Formula, System, Functional, Remark, Result
tetragonal-phase (P4mm) KNbO3(001) with RuO2-terminated SrRuO3(001) top and bottom contacts shorted together, "17 cation planes thick, ending in KO, cubic perovskite SrRuO3 strained to fit the film, abrupt single-domain model", LDA on r2SCAN+rVV10 geometries, the same calculation in HSE06 missed its lab check; sensitive to spin; a band edge may be pinned at the Fermi level, electron injection barrier at the electrode from which the polarization points away 0.86 eV; Φn (P pointing toward the interface) 0.05 eV; hole barrier Φh at the interface with negative bound polarization charge 0.65 eV; Φp (P pointing toward the interface) 1.47 eV
(0001)-oriented wurtzite ZnO between short-circuited silicon-terminated NiSi2(111) electrodes, "8 cation planes thick, fluorite-type NiSi2 strained to fit the film, abrupt single-domain model", PBEsol on r2SCAN+rVV10 geometries, "the same calculation in HSE06 missed its lab check; carriers spilled into the film in r2SCAN+rVV10, so barriers and fields reflect a pinned band edge, not the interface", electron injection barrier at the electrode from which the polarization points away -0.74 eV; Φn (P pointing toward the interface) -0.25 eV; hole barrier Φh at the interface with negative bound polarization charge 1.45 eV; Φp (P pointing toward the interface) 0.96 eV
a shorted capacitor of polar (Pca21) Hf0.5Zr0.5O2 (001) between Mo(110) electrodes, "8 cation planes thick, ordered alloy, bcc Mo strained to fit the film, abrupt single-domain model, polarization counted from cubic fluorite, with 1 O removed for each outermost cation at its top interface, polarized away from the top interface", r2SCAN+rVV10, the same calculation in HSE06 missed its lab check, electron injection barrier at the electrode from which the polarization points away 1.38 eV; Φn (P pointing toward the interface) 1.55 eV; hole barrier Φh at the interface with negative bound polarization charge 3.23 eV; Φp (P pointing toward the interface) 3.06 eV
tetragonal-phase (P4mm) PbTiO3(001) with SrO-terminated SrIrO3(001) top and bottom contacts shorted together, "17 cation planes thick, ending in TiO2, cubic perovskite SrIrO3 strained to fit the film, abrupt single-domain model", RPBE on r2SCAN+rVV10 geometries, "the same calculation in HSE06 missed its lab check; carriers spilled into the film in r2SCAN+rVV10, so barriers and fields reflect a pinned band edge, not the interface", electron injection barrier at the electrode from which the polarization points away 1.12 eV; Φn (P pointing toward the interface) -0.18 eV; hole barrier Φh at the interface with negative bound polarization charge 0.57 eV; Φp (P pointing toward the interface) 1.86 eV
short-circuited CoSi2(001)/Hf0.5Zr0.5O2(001)/CoSi2(001) capacitor with a ferroelectric Pca2_1 film and Co-terminated electrodes, "8 cation planes thick, ordered alloy, fluorite-type CoSi2 strained to fit the film, abrupt single-domain model, polarization counted from cubic fluorite", PBEsol on r2SCAN+rVV10 geometries, the same calculation in HSE06 missed its lab check; the electrode is strained by up to 5.1%, electron injection barrier at the electrode from which the polarization points away 1.38 eV; Φn (P pointing toward the interface) 2.44 eV; hole barrier Φh at the interface with negative bound polarization charge 2.68 eV; Φp (P pointing toward the interface) 1.62 eV
shorted capacitor of wurtzite Al0.67Sc0.33N (0001) on Pt(111) and under Ti-ended TiN(111), "8 cation planes thick, ordered alloy with zigzag chains of the rarer cation, fcc Pt and rock-salt TiN strained to fit the film, abrupt single-domain model, polarized away from the top interface", TASK on r2SCAN+rVV10 geometries, the same calculation in HSE06 missed its lab check; the top electrode is strained by up to 5.6%, electron injection barrier at the electrode from which the polarization points away 0.95 eV; Φn (P pointing toward the interface) 2.74 eV; hole barrier Φh at the interface with negative bound polarization charge 3.11 eV; Φp (P pointing toward the interface) 1.33 eV
a shorted capacitor of tetragonal (P4mm) BaTiO3 (001) between Ru-ended RuAl(001) electrodes, "16 cation planes thick, ending in TiO2 below and BaO above, CsCl-type RuAl strained to fit the film, abrupt single-domain model, polarized toward the top interface", HSE06 band edges on the r2SCAN+rVV10 line-up, "this method missed its lab check; the electrode is strained by up to 5.9%; carriers spilled into the film in r2SCAN+rVV10, so barriers and fields reflect a pinned band edge, not the interface", electron injection barrier at the electrode from which the polarization points away 0.98 eV; Φn (P pointing toward the interface) 0.24 eV; hole barrier Φh at the interface with negative bound polarization charge 2.33 eV; Φp (P pointing toward the interface) 3.07 eV
a shorted capacitor of polar (Pca21) Hf0.5Zr0.5O2 (111) between Au(111) electrodes, "6 cation planes thick, ordered alloy, fcc Au strained to fit the film, abrupt single-domain model, polarization counted from cubic fluorite", r2SCAN+rVV10, the same calculation in HSE06 missed its lab check; the electrode is strained by up to 7.2%; an electrode reconstructed, electron injection barrier at the electrode from which the polarization points away 2.52 eV; Φn (P pointing toward the interface) 2.16 eV; hole barrier Φh at the interface with negative bound polarization charge 2.08 eV; Φp (P pointing toward the interface) 2.44 eV
a shorted capacitor of tetragonal (P4mm) PbTiO3 (001) between Ir(001) electrodes, "17 cation planes thick, ending in TiO2, fcc Ir strained to fit the film, abrupt single-domain model", PBEsol with a finer k-mesh on r2SCAN+rVV10 geometries, "the same calculation in HSE06 missed its lab check; carriers spilled into the film in r2SCAN+rVV10, so barriers and fields reflect a pinned band edge, not the interface", electron injection barrier at the electrode from which the polarization points away 0.43 eV; Φn (P pointing toward the interface) -0.34 eV; hole barrier Φh at the interface with negative bound polarization charge 1.22 eV; Φp (P pointing toward the interface) 1.99 eV
"metal–ferroelectric–metal stack (P4mm KNbO3 (001) film, TiN (001) electrodes, short-circuited)", "17 cation planes thick, ending in NbO2, rock-salt TiN strained to fit the film, abrupt single-domain model", HSE06 band edges on the r2SCAN+rVV10 line-up, "this method missed its lab check; the electrode is strained by up to 6.0%; sensitive to the k-mesh; carriers spilled into the film in r2SCAN+rVV10, so barriers and fields reflect a pinned band edge, not the interface", electron injection barrier at the electrode from which the polarization points away -0.12 eV; Φn (P pointing toward the interface) -0.15 eV; hole barrier Φh at the interface with negative bound polarization charge 3.03 eV; Φp (P pointing toward the interface) 3.06 eV
wurtzite Al0.67Sc0.33N(0001) capacitor with short-circuited W(110) electrodes, "6 cation planes thick, ordered alloy with zigzag chains of the rarer cation, bcc W strained to fit the film, abrupt single-domain model", PBEsol with a finer k-mesh on r2SCAN+rVV10 geometries, the same calculation in HSE06 missed its lab check; the film is so thin that its interfaces distort its middle, electron injection barrier at the electrode from which the polarization points away 0.67 eV; Φn (P pointing toward the interface) 1.22 eV; hole barrier Φh at the interface with negative bound polarization charge 2.16 eV; Φp (P pointing toward the interface) 1.60 eV
shorted MFM stack of RuAl(110)/o-ZrO2(001) (Pca21)/RuAl(110), "8 cation planes thick, CsCl-type RuAl strained to fit the film, abrupt single-domain model, polarization counted from cubic fluorite", HSE06 band edges on the r2SCAN+rVV10 line-up, this method missed its lab check, electron injection barrier at the electrode from which the polarization points away 2.01 eV; Φn (P pointing toward the interface) 2.19 eV; hole barrier Φh at the interface with negative bound polarization charge 3.54 eV; Φp (P pointing toward the interface) 3.36 eV
wurtzite Al0.75Sc0.25N(0001) sandwiched between short-circuited Co(0001) electrodes, "8 cation planes thick, ordered alloy with zigzag chains of the rarer cation, hcp Co strained to fit the film, abrupt single-domain model", HSE06 band edges on the r2SCAN+rVV10 line-up, this method missed its lab check; an electrode reconstructed, electron injection barrier at the electrode from which the polarization points away 2.32 eV; Φn (P pointing toward the interface) 2.66 eV; hole barrier Φh at the interface with negative bound polarization charge 2.75 eV; Φp (P pointing toward the interface) 2.41 eV
a shorted capacitor of tetragonal (P4mm) KNbO3 (001) between Al(001) electrodes, "16 cation planes thick, ending in NbO2 below and KO above, fcc Al strained to fit the film, abrupt single-domain model, polarized toward the top interface", LDA on r2SCAN+rVV10 geometries, "the same calculation in HSE06 missed its lab check; an electrode reconstructed; sensitive to the k-mesh; carriers spilled into the film in r2SCAN+rVV10, so barriers and fields reflect a pinned band edge, not the interface", electron injection barrier at the electrode from which the polarization points away -0.46 eV; Φn (P pointing toward the interface) -0.36 eV; hole barrier Φh at the interface with negative bound polarization charge 1.97 eV; Φp (P pointing toward the interface) 1.88 eV
a shorted capacitor of polar (Pca21) Hf0.5Zr0.5O2 (001) between Ti-ended TiN(111) electrodes, "8 cation planes thick, ordered alloy, rock-salt TiN strained to fit the film, abrupt single-domain model, polarization counted from cubic fluorite, with 1/2 O removed for each outermost cation at its top interface, polarized away from the top interface", TASK on r2SCAN+rVV10 geometries, the same calculation in HSE06 missed its lab check; the film became distorted at an interface, electron injection barrier at the electrode from which the polarization points away 1.27 eV; Φn (P pointing toward the interface) 0.64 eV; hole barrier Φh at the interface with negative bound polarization charge 4.04 eV; Φp (P pointing toward the interface) 4.67 eV
(0001)-oriented wurtzite Al0.67Sc0.33N between short-circuited tantalum-terminated TaN(111) electrodes, "8 cation planes thick, ordered alloy with zigzag chains of the rarer cation, rock-salt TaN strained to fit the film, abrupt single-domain model", HSE06 band edges on the r2SCAN+rVV10 line-up, "this method missed its lab check; the electrode is strained by up to 5.4%; a band edge is near the Fermi level in r2SCAN+rVV10, so carriers may spill into the film", electron injection barrier at the electrode from which the polarization points away 1.14 eV; Φn (P pointing toward the interface) 0.41 eV; hole barrier Φh at the interface with negative bound polarization charge 2.85 eV; Φp (P pointing toward the interface) 3.58 eV
a shorted capacitor of polar (Pca21) Hf0.5Zr0.5O2 (111) between Ru(0001) electrodes, "10 cation planes thick, ordered alloy, hcp Ru strained to fit the film, abrupt single-domain model, polarization counted from cubic fluorite", RPBE on r2SCAN+rVV10 geometries, the same calculation in HSE06 missed its lab check, electron injection barrier at the electrode from which the polarization points away 1.63 eV; Φn (P pointing toward the interface) 1.84 eV; hole barrier Φh at the interface with negative bound polarization charge 2.50 eV; Φp (P pointing toward the interface) 2.30 eV
wurtzite AlN(0001) capacitor with short-circuited Cu(001) electrodes, "8 cation planes thick, fcc Cu strained to fit the film, abrupt single-domain model", RPBE on r2SCAN+rVV10 geometries, the same calculation in HSE06 missed its lab check; the electrode is strained by up to 6.4%, electron injection barrier at the electrode from which the polarization points away 3.04 eV; Φn (P pointing toward the interface) 2.23 eV; hole barrier Φh at the interface with negative bound polarization charge 1.27 eV; Φp (P pointing toward the interface) 2.08 eV
wurtzite Al0.67Sc0.33N(0001) capacitor with short-circuited Pt(111) electrodes, "8 cation planes thick, ordered alloy with zigzag chains of the rarer cation, fcc Pt strained to fit the film, abrupt single-domain model", HSE06 band edges on the r2SCAN+rVV10 line-up, this method missed its lab check, electron injection barrier at the electrode from which the polarization points away 2.21 eV; Φn (P pointing toward the interface) 2.56 eV; hole barrier Φh at the interface with negative bound polarization charge 2.05 eV; Φp (P pointing toward the interface) 1.70 eV
wurtzite AlN(0001) sandwiched between short-circuited Ru(0001) electrodes, "6 cation planes thick, hcp Ru strained to fit the film, abrupt single-domain model", PBEsol with a finer k-mesh on r2SCAN+rVV10 geometries, the same calculation in HSE06 missed its lab check; the film is so thin that its interfaces distort its middle; sensitive to the k-mesh, electron injection barrier at the electrode from which the polarization points away 2.57 eV; Φn (P pointing toward the interface) 2.70 eV; hole barrier Φh at the interface with negative bound polarization charge 1.65 eV; Φp (P pointing toward the interface) 1.52 eV
wurtzite Al0.67Sc0.33N(0001) capacitor with short-circuited Al(111) electrodes, "8 cation planes thick, ordered alloy with zigzag chains of the rarer cation, fcc Al strained to fit the film, abrupt single-domain model, with 1/3 H added for each outermost cation at its top interface, polarized toward the top interface", PBEsol with a finer k-mesh on r2SCAN+rVV10 geometries, the same calculation in HSE06 missed its lab check; an electrode reconstructed, electron injection barrier at the electrode from which the polarization points away 0.61 eV; Φn (P pointing toward the interface) 0.66 eV; hole barrier Φh at the interface with negative bound polarization charge 2.18 eV; Φp (P pointing toward the interface) 2.13 eV
shorted MIM capacitor with a monoclinic (P21/c) ZrO2(001) dielectric and W(110) electrodes, "8 cation planes thick, clamped to the polar phase's lattice, twofold axis a along the polar phase's long axis, bcc W strained to fit the film, abrupt single-domain model", PBEsol on r2SCAN+rVV10 geometries, the same calculation in HSE06 missed its lab check, n-type Schottky barrier height ΦBn (mean of the two interfaces) 0.67 eV; ΦBp (mean of top and bottom interfaces) 2.96 eV
"shorted PbTiO3-based FeCAP (P4mm phase, (001) orientation) with Pt(001) electrodes", "17 cation planes thick, ending in PbO, at -1% biaxial strain, fcc Pt strained to fit the film, abrupt single-domain model", TASK on r2SCAN+rVV10 geometries, the same calculation in HSE06 missed its lab check, electron injection barrier at the electrode from which the polarization points away 1.71 eV; Φn (P pointing toward the interface) 1.15 eV; hole barrier Φh at the interface with negative bound polarization charge 0.86 eV; Φp (P pointing toward the interface) 1.41 eV
FE Hf0.5Zr0.5O2(001) (Pca2_1) between (001)-oriented iridium plates with no voltage across them, "8 cation planes thick, ordered alloy, fcc Ir strained to fit the film, abrupt single-domain model, polarization counted from cubic fluorite", TASK on r2SCAN+rVV10 geometries, the same calculation in HSE06 missed its lab check; the electrode is strained by up to 7.4%; an electrode reconstructed, electron injection barrier at the electrode from which the polarization points away 2.69 eV; Φn (P pointing toward the interface) 3.23 eV; hole barrier Φh at the interface with negative bound polarization charge 2.65 eV; Φp (P pointing toward the interface) 2.11 eV